According to r2SCAN on HSE06 geometries, Cl on C's site next to Sc on Si's site in 4H-SiC in P63mc (4H polytype, charge -1, spin 1/2, on the hexagonal site of C and the quasi-cubic site of Si, about C1 symmetry, nucleus: C with 4 Si at 1.83 to 1.90 Å, 1.83 Å from the atom with the most spin) has a Voronoi spin population of the atom of 0.029 electrons.
According to DD-PBE0 on HSE06 geometries, a C-on-O substitution next to a F-on-O substitution in ferroelectric orthorhombic hafnium(IV) oxide (charge 0, spin 1/2, on the O site with 3 Hf at a mean 2.10 Å and the O site with 4 Hf at a mean 2.18 Å, about C1 symmetry, nucleus: Hf with 6 O at 2.07 to 2.30 Å and 1 C at 2.23 Å, 2.23 Å from the atom with the most spin) (remark: this charge is never the stable one; the electron may be partly the host's own) has a Voronoi spin population of the atom of 0.047 electrons.
At the PBEsol on HSE06 geometries level, a Hf-on-Al substitution next to a Si-on-Al substitution in corundum (aluminum(III) oxide) (charge +1, spin 1/2, about C3 symmetry, nucleus: Hf with 6 O at 2.04 to 2.07 Å, part of the defect, 2.7 Å from the atom with the most spin) (remark: this charge is never the stable one) shows a Voronoi spin population of the atom of 0.123 electrons.
According to PBEsol on HSE06 geometries, a Zn-on-Ga substitution next to the P vacancy in gallium monophosphide (GaP) (charge +1, spin 1/2, about C3v symmetry, nucleus: P with 4 Ga at 2.36 Å, 5.8 Å from the atom with the most spin, mean of 3 alike) (remark: this charge is never the stable one) has a Voronoi spin population of the atom of 0.009 electrons.
At the DD-PBE0 on HSE06 geometries level, interstitial Co in zincblende Si0.5Ge0.5 (an ordered alloy, charge 0, spin 3/2, about Td symmetry, nucleus: Si with 4 Ge at 2.41 to 2.44 Å and 1 Co at 2.44 Å, 2.44 Å from the atom with the most spin, mean of 4 alike) shows a Voronoi spin population of the atom of 0.048 electrons.
At the DD-PBE0 on HSE06 geometries level, the O vacancy next to the Si vacancy in zircon (ZrSiO4) (charge -1, spin 1/2, about C1 symmetry, nucleus: Si with 4 O at 1.62 to 1.63 Å, 5.49 Å from the atom with the most spin) (remark: this charge is never the stable one) shows a Voronoi spin population of the atom of 0.000 electrons.
According to PBEsol on HSE06 geometries, Zn on a lattice site next to interstitial Ni in elemental silicon (Si) (charge 0, spin 1, about C3v symmetry, nucleus: Ni with 1 Zn at 2.30 Å and 6 Si at 2.48 to 2.59 Å, part of the defect and with the most spin) (remark: the ground state is unsure) has a Voronoi spin population of the atom of 0.464 electrons.
At the PBEsol on HSE06 geometries level, a La-on-Hf substitution next to a W-on-Hf substitution in ordered Hf0.5Zr0.5O2 in #7 (polar orthorhombic phase, Hf and Zr in alternate (001) planes, charge -1, spin 1, about C1 symmetry, nucleus: Zr with 7 O at 2.03 to 2.26 Å, 3.45 Å from the atom with the most spin) shows a Voronoi spin population of the atom of 0.010 electrons.
According to r2SCAN on HSE06 geometries, Be on C's site next to interstitial H in C in Fd-3m (charge 0, spin 1/2, about Cs symmetry, nucleus: C with 4 C at 1.53 to 1.56 Å, 2.41 Å from the atom with the most spin) (remark: probably depends on the cell's size) has a Voronoi spin population of the atom of 0.031 electrons.
According to r2SCAN on HSE06 geometries, Y on Hf's site in HfSiO4 in I41/amd (charge 0, spin 1/2, about C1 symmetry, nucleus: Hf with 8 O at 2.04 to 2.29 Å, 2.11 Å from the atom with the most spin) (remark: the defect's images may have set the spin's place) has a Voronoi spin population of the atom of -0.011 electrons.
At the r2SCAN on HSE06 geometries level, Ir on Zr's site in monoclinic ZrO2 in P21/c (charge +1, spin 1, about C1 symmetry, nucleus: Zr with 7 O at 2.02 to 2.37 Å, 3.43 Å from the atom with the most spin) (remark: the ground state is unsure) shows a Voronoi spin population of the atom of 0.004 electrons.
At the r2SCAN on HSE06 geometries level, the Y vacancy next to interstitial H in bixbyite yttrium sesquioxide (charge -1, spin 1/2, on the Y site with 6 O at a mean 2.28 Å, about C1 symmetry, nucleus: Y with 6 O at 2.19 to 2.31 Å, 2.29 Å from the atom with the most spin) (remark: this charge is never the stable one) shows a Voronoi spin population of the atom of -0.012 electrons.
According to HSE06, a Mg-on-Al substitution next to a Sc-on-Al substitution in aluminium nitride (AlN) (charge 0, spin 1/2, about Cs symmetry, nucleus: Sc with 4 N at 2.04 to 2.05 Å, part of the defect, 4.98 Å from the atom with the most spin) has a Voronoi spin population of the atom of 0.006 electrons, an integrated s spin density inside the atomic PAW sphere of 0.001 electrons, a local p-channel spin population (PAW-sphere projection) of 0.002 electrons and a d-orbital spin population in the atom's PAW sphere of 0.006 electrons.
At the DD-PBE0 on HSE06 geometries level, C on Ge's site next to S on Ge's site in diamond-cubic Ge in Fd-3m (at the measured lattice, charge +1, spin 1/2, about C3v symmetry, nucleus: Ge with 4 Ge at 2.45 Å, 5.76 Å from the atom with the most spin, mean of 3 alike) shows a Voronoi spin population of the atom of 0.015 electrons.
At the HSE06 level, F on O's site next to a vacancy of O in hexagonal La2O3 in P-3m1 (charge -1, spin 1, on the O site with 6 La at a mean 2.73 Å and the O site with 4 La at a mean 2.39 Å, about Cs symmetry, nucleus: F with 6 La at 2.67 to 2.95 Å and 3 O at 2.96 to 3.06 Å, part of the defect, 4.91 Å from the atom with the most spin) shows a Voronoi spin population of the atom of 0.038 electrons, an integrated s spin density inside the atomic PAW sphere of 0.001 electrons and a local p-channel spin population (PAW-sphere projection) of 0.004 electrons.
According to PBEsol on HSE06 geometries, an Al-on-Si substitution next to an Al-on-Si substitution in orthorhombic disilicon dinitride oxide (Si2N2O) in #36 (charge 0, spin 1, about C1 symmetry, nucleus: Si with 1 O at 1.61 Å and 3 N at 1.70 to 1.76 Å, 4.35 Å from the atom with the most spin) has a Voronoi spin population of the atom of -0.002 electrons.
According to HSE06, a W-on-Ti substitution in rutile (titanium(IV) oxide) (charge 0, spin 1, about Cs symmetry, nucleus: Ti with 6 O at 1.99 to 2.06 Å, with the most spin) has a Voronoi spin population of the atom of 0.750 electrons, an integrated s spin density inside the atomic PAW sphere of 0.006 electrons, a local p-channel spin population (PAW-sphere projection) of 0.006 electrons and a d-orbital spin population in the atom's PAW sphere of 0.729 electrons.
At the PBEsol on HSE06 geometries level, Ag on Ga's site in zinc-blende GaAs in F-43m (charge -1, spin 1/2, about C1 symmetry, nucleus: As with 4 Ga at 2.45 to 2.47 Å, 3.95 Å from the atom with the most spin) (remark: sensitive to the k-mesh) shows a Voronoi spin population of the atom of 0.035 electrons.
According to HSE06, a Pd-on-Si substitution in beta-trisilicon tetranitride in #176 (charge -1, spin 3/2, about Cs symmetry, nucleus: Pd with 4 N at 1.95 to 2.03 Å, part of the defect and with the most spin) (remark: the ground state is unsure) has a Voronoi spin population of the atom of 1.551 electrons, an integrated s spin density inside the atomic PAW sphere of -0.002 electrons, a local p-channel spin population (PAW-sphere projection) of 0.058 electrons, a d-orbital spin population in the atom's PAW sphere of 1.378 electrons and a f-electron spin density integrated over the atomic PAW sphere of 0.002 electrons.
At the r2SCAN on HSE06 geometries level, an In-on-P antisite defect in indium monophosphide (InP) (charge -1, spin 1/2, about Cs symmetry, nucleus: P with 4 In at 2.54 to 2.61 Å, 4.14 Å from the atom with the most spin, mean of 2 alike) shows a Voronoi spin population of the atom of 0.047 electrons.